At the LDA level, the point defect Si_Ga (next to 1 Au and 2 Ga) in Sc₃Au₂Ga₄ (space group C2/m, monoclinic) (1 of 16 replaced) shows a density of states within about 0.4 eV of the Fermi level of 0.486 states/eV per atom.

At the LDA level, the MoVC₂(10-10) surface (space group P-3m1, trigonal) (12.4 Å thin film) shows a density of states within about 0.2 eV of the Fermi level of 0.615 states/eV per atom.

According to r²SCAN, the point defect Sc_Np in a sheet of NpSeO₅ (1 of 4 replaced) has an electron affinity of 6.89 eV.

At the r²SCAN level, the neutral point defect Cu_Pt (site 3 of 3) in Pt₅Cu₇ (space group C2/m, monoclinic) (36-atom supercell, Pt-rich conditions) shows a formation energy of 0.33 eV.

At the r²SCAN level, Si substituting for In (next to 1 As and 3 P) in In2Ga2P3As (space group Cm) (25% Si) shows a lattice constant a of 14.83 Å, a lattice constant b of 3.981 Å, a lattice constant c of 6.998 Å, a mean distance from the doped site to its 4 nearest neighbours of 2.321 Å and a change in volume per atom of -3.630 %.

At the PBEsol level, the point defect Pt_Co (next to 6 Fe and 2 Mn) in MnFe₅Co₆ (space group C2/m, monoclinic) (1 of 12 replaced) shows a density of states within about 0.4 eV of the Fermi level of 0.809 states/eV per atom, a spin polarisation near the Fermi level of -52.77 %, a net spin moment of the cell of 53.39 μB and a largest spin moment on one atom of 3.072 μB.

At the r²SCAN level, orthorhombic TiNiSi (space group Pnma, orthorhombic) shows a density of states within about 0.4 eV of the Fermi level of 0.475 states/eV per atom.

According to PET-OMat-S (machine-learned potential), the neutral point defect Snᵢ in Ca₂Ir₂InSn₃ (space group Cm, monoclinic) (supercell size: 32 atoms, reference: pure elements) has a formation energy of 2.26 eV.

At the PBEsol level, the point defect Pb_Al in LuAP (space group Imma, orthorhombic) (1 of 8 replaced) shows a net spin moment of the cell of 0.994 μB and a largest spin moment on one atom of 0.194 μB.

At the r²SCAN level, the point defect Cr_Ti in L12 TiPt₃ (1 of 8 replaced) shows a lattice constant a of 3.919 Å, a mean distance from the doped site to its 12 nearest neighbours of 2.794 Å and a change in volume per atom of -0.138 %.

According to r2SCAN+D3(BJ), a two-dimensional crystal of Al₃B₅N₅P₃ (space group Cm, monoclinic) (1-layer slab) has an electron effective mass of 0.62 m_e.

At the r²SCAN level, the (110) surface of La5Se4S (space group I4/mmm) (12.0 Å film) shows a density of states within about 0.2 eV of the Fermi level of 0.590 states/eV per atom.

At the SOGGA level, the La₄Pd₂Sn₅(110) surface (space group C2/m, monoclinic) (12.9 Å thin film) shows a density of states within about 0.2 eV of the Fermi level of 0.717 states/eV per atom.

According to PET-OMat-S (machine-learned potential), HfZr₃Ir₄Sb₄ (space group P-42m, tetragonal) has a bulk modulus of 137 GPa.

At the LDA level, RbNa₄I₅ (space group C2/m, monoclinic) shows an electron effective mass of 0.28 m_e.

At the PBEsol level, MgCd₆ZnSe₈ (space group P-42m, tetragonal) shows a calculated widest gap near the Fermi level of 0.800 eV and a calculated gap between filled and empty levels of 0.800 eV.